## InAs$_{1-x}$P$_{x}$ (x = 0.875)–InAs$_{1-x}$P$_{x}$ (x = 0.5625) heterointerface grown on InAs$_{0.125}$P$_{0.875}$(001)
HSE06 + SOC results
band offset CBM(second layer) − CBM(first layer): -0.141 eV
band offset VBM(first layer) − VBM(second layer): -0.194 eV
calculated E$_{g}$(first layer): 1.227 eV
calculated E$_{g}$(second layer): 0.892 eV

## Li (110) [Im$\bar{3}$m]/InGaP$_{2}$ (100) [P$\bar{4}$m2] [zincblende (110)] interface
r2SCAN+rVV10 with HSE06 band edges results
remark: this method failed a lab check: a barrier's change between two metals on one substrate
E$_{c}$ − E$_{F}$ at the interface: 0.42 eV
E$_{F}$ − E$_{v}$ at the interface: 1.36 eV

## NbP (103) [I4$_{1}$md] deposited on CuInS$_{2}$ (101) [I$\bar{4}$2d]
r2SCAN+rVV10 results
smallest cross-interface atomic separation: 2.22 Å
interface dipole potential step ΔV: -0.29 eV

## ZnSb (100) [Pbca] deposited on BaSrTi$_{2}$O$_{6}$ (110) [I4mm] [perovskite (100)]
r2SCAN+rVV10 results
interfacial work of separation: 0.37 J m⁻²
smallest cross-interface atomic separation: 3.00 Å
interface dipole potential step ΔV: -0.48 eV

## ZrRu (110) [Pm$\bar{3}$m] deposited on Cu$_{2}$GeSe$_{3}$ (010) [Cc]
r2SCAN+rVV10 results
remark: this method failed a lab check: work of separation
interfacial work of separation: 2.66 J m⁻²

## 4H-SiC with an a-La$_{0.8}$Ti$_{0.2}$O$_{1.6}$ overlayer
dielectric-dependent PBE0 results
remark: a learned potential made the glass
calculated insulator bandgap E$_{g}$: 5.455 eV

## Si$_{3}$N$_{4}$ (11$\bar{2}$0) [P6$_{3}$/m] deposited on BaMoO$_{4}$ (101) [I4$_{1}$/a]
r2SCAN+rVV10 results
interfacial work of separation: 2.22 J m⁻²
smallest cross-interface atomic separation: 1.63 Å
interface dipole potential step ΔV: 2.27 eV

## P42/mnm TaO2(100) on P3121 Se(10-10)
r2SCAN+rVV10 results
smallest cross-interface atomic separation: 2.48 Å
interface dipole potential step ΔV: -0.55 eV

## crystalline TaTiN2 on amorphous HfO2 with 7 O/nm² between them
r2SCAN with HSE06 band edges results
remark: a learned potential made the glass; doubtful
E$_{F}$ − E$_{v}$ at the interface: 2.997 eV

## Tm (0001) [P6$_{3}$/mmc]/Sm$_{2}$O$_{2}$Se (01$\bar{1}$1) [P$\bar{3}$m1] interface
r2SCAN+rVV10 with HSE06 band edges results
remark: this method failed a lab check: a barrier's change between two metals on one substrate; 4f levels left out
E$_{c}$ − E$_{F}$ at the interface: 0.44 eV
E$_{F}$ − E$_{v}$ at the interface: 2.53 eV

## LaOCl (001) [P4/nmm] deposited on W (100) [Im$\bar{3}$m]
r2SCAN+rVV10 results
remark: carriers leaked into the film; an idealized interface; this method failed its lab check
reciprocal of the frozen-ion interface capacitance per unit area: -2.6 m²/F
ΔEOT (frozen ions): -0.9 Å

## GaSe/HfSSe vdW heterojunction
r2SCAN+rVV10 results
E$_{b}$: 13.03 meV/Å^2
d$_{int}$: 3.527 Å
potential step due to the interface dipole: -0.072 eV

## Al$_{2}$O$_{3}$ (100) [C2/m]/BAs (110) [F$\bar{4}$3m]
r2SCAN+rVV10 with HSE06 band edges results
band offset VBM(film) − VBM(substrate): -2.54 eV
band offset CBM(film) − CBM(substrate): 2.34 eV

## P-43n Ag3PO4(100) on I-43m Ca4Al6O13(100)
r2SCAN+rVV10 results
interfacial work of separation: 1.37 J m⁻²
smallest cross-interface atomic separation: 1.79 Å
interface dipole potential step ΔV: 1.50 eV

## Ni (111) [Fm$\bar{3}$m] deposited on BeSe (111)A [F$\bar{4}$3m]
r2SCAN+rVV10 results
remark: this method failed a lab check: work of separation
interfacial work of separation: 1.47 J m⁻²

## MgV$_{2}$O$_{6}$ (001) [C2/m]/SiO$_{2}$ (01$\bar{1}$1) [P3$_{2}$21]
r2SCAN+rVV10 with HSE06 band edges results
band offset VBM(film) − VBM(substrate): 0.43 eV
band offset CBM(film) − CBM(substrate): -3.45 eV